Computed values

Calculations on a (116) slab of Cu2AcSi2 (No. 139) with DFT (r2SCAN) yield an electron work function of 3.4 eV.

With r2SCAN+rVV10, we obtain for LiSbTe2 (P-3m1) a formation energy per atom of -0.5 eV/atom.